DFT results

Task: estimate the DFT (LDA) result for IrNaS2 (P-3m1) (remark: without LO-TO splitting).
Answer: highest optical phonon frequency at Γ 350 cm-1

Q: What does MACE-MPA-0 (machine-learned potential) give for Al5CoCu3Ni (P4mm) (remark: without LO-TO splitting)?
A: The highest optical phonon frequency at Γ is 345 cm-1.

Q: What does PET-OMAD-S (machine-learned potential) give for Cd4MgS3Se2 (R3m) (remark: without LO-TO splitting)?
A: The highest optical phonon frequency at Γ is 309 cm-1.

Task: estimate the MACE-MPA-0 (machine-learned potential) result for Au4GeLi4 (I4/mmm) (remark: without LO-TO splitting).
Answer: highest optical phonon frequency at Γ 352 cm-1

Task: estimate the SevenNet-l3i5 (machine-learned potential) result for CoRhTa4 (F-43m) (remark: not the ground state; without LO-TO splitting).
Answer: highest optical phonon frequency at Γ 255 cm-1

Task: estimate the DFT-PBEsol result for ZnAl2C (R-3m) (remark: without LO-TO splitting).
Answer: highest optical phonon frequency at Γ 607 cm-1

Q: What does DFT-r2SCAN give for Co7Mn (P-6m2) (remark: doubtful; without LO-TO splitting)?
A: The highest optical phonon frequency at Γ is 302 cm-1.

Q: What does DFT-PBEsol give for U2Ni3Al (P63/mmc) (remark: without LO-TO splitting)?
A: The highest optical phonon frequency at Γ is 380 cm-1.

Q: What does rVV10 give for C24H14N2O2Te2 (P2_1/c) (remark: without LO-TO splitting)?
A: The highest optical phonon frequency at Γ is 3370 cm-1.

Task: estimate the PET-OMAD-S (machine-learned potential) result for SnSrZn4 (F-43m) (remark: without LO-TO splitting).
Answer: highest optical phonon frequency at Γ 166 cm-1

Q: What does SevenNet-0 (machine-learned potential) give for CuSiTa (P6_3/mmc) (remark: without LO-TO splitting)?
A: The highest optical phonon frequency at Γ is 403 cm-1.

Task: estimate the DFT-PBEsol result for EuMnAlIn2 (P4/mmm) (remark: without LO-TO splitting).
Answer: highest optical phonon frequency at Γ 455 cm-1

Task: estimate the MACE-MPA-0 (machine-learned potential) result for TaIrCoCu (F-43m) (remark: without LO-TO splitting).
Answer: highest optical phonon frequency at Γ 193 cm-1

Task: estimate the MACE-MPA-0 (machine-learned potential) result for SnV7 (I4/mmm) (remark: without LO-TO splitting).
Answer: highest optical phonon frequency at Γ 257 cm-1

Q: What does DFT-HSE06 give for Cu2NiSn3 (Cmmm) (remark: without LO-TO splitting)?
A: The highest optical phonon frequency at Γ is 204 cm-1.

Task: estimate the MACE-MPA-0 (machine-learned potential) result for Ba2NbMoO6 (Fm-3m) (remark: not the ground state; without LO-TO splitting).
Answer: highest optical phonon frequency at Γ 779 cm-1

Task: estimate the DFT-PBEsol result for CaTl2Bi2 (I4/mmm) (remark: without LO-TO splitting).
Answer: highest optical phonon frequency at Γ 126 cm-1

Task: estimate the SevenNet-0 (machine-learned potential) result for Tl2Ni3Se4 (Fmmm) (remark: doubtful: it relaxed to a cell whose proportions differ from the given one's by over 8%; without LO-TO splitting).
Answer: highest optical phonon frequency at Γ 269 cm-1

Q: What does MACE-MPA-0 (machine-learned potential) give for Sb2SrTa (R-3m) (remark: without LO-TO splitting)?
A: The highest optical phonon frequency at Γ is 148 cm-1.

Q: What does SevenNet-0 (machine-learned potential) give for Ba6AlBiSb (P-6) (remark: doubtful: it relaxed to a cell whose proportions differ from the given one's by over 8%; without LO-TO splitting)?
A: The highest optical phonon frequency at Γ is 139 cm-1.

Task: estimate the DFT-PBEsol result for BaAg2AlSe4 (I-42m) (remark: without LO-TO splitting).
Answer: highest optical phonon frequency at Γ 344 cm-1

Q: What does PET-OMat-S (machine-learned potential) give for AuCuPd4Sn4 (Pm) (remark: without LO-TO splitting)?
A: The highest optical phonon frequency at Γ is 211 cm-1.

Task: estimate the EAM (force field) result for Ta4TiW5 (P4/mmm) (remark: without LO-TO splitting).
Answer: highest optical phonon frequency at Γ 249 cm-1

Task: estimate the rVV10 result for monochlorogermane (Cmc2_1) (under an applied pressure of 4 GPa) (remark: without LO-TO splitting).
Answer: highest optical phonon frequency at Γ 2202 cm-1

Task: estimate the SevenNet-0 (machine-learned potential) result for Li3SSe3V (R3m) (remark: without LO-TO splitting).
Answer: highest optical phonon frequency at Γ 451 cm-1

Q: What does DFT-PBEsol give for GdCoIn5 (P4/mmm) (remark: without LO-TO splitting)?
A: The highest optical phonon frequency at Γ is 200 cm-1.

Task: estimate the DFT-PBEsol result for Mn2Fe3Co5 (P4/mmm) (remark: without LO-TO splitting).
Answer: highest optical phonon frequency at Γ 291 cm-1

Q: What does DFT-HSE06 give for AlHf3Ru4 (R-3m) (remark: without LO-TO splitting)?
A: The highest optical phonon frequency at Γ is 277 cm-1.

Task: estimate the SevenNet-0 (machine-learned potential) result for Al6CoCu2Ru (P3m1) (remark: without LO-TO splitting).
Answer: highest optical phonon frequency at Γ 340 cm-1

Task: estimate the PET-OMat-S+D3(BJ) (machine-learned potential) result for SrPtBr6 (R-3m) (remark: without LO-TO splitting).
Answer: highest optical phonon frequency at Γ 217 cm-1

Q: What does SevenNet-l3i5 (machine-learned potential) give for AgPt4Zn3 (I4/mmm) (remark: without LO-TO splitting)?
A: The highest optical phonon frequency at Γ is 225 cm-1.

Task: estimate the MACE-MPA-0 (machine-learned potential) result for Cu2FeSc8 (C2/m) (remark: without LO-TO splitting).
Answer: highest optical phonon frequency at Γ 238 cm-1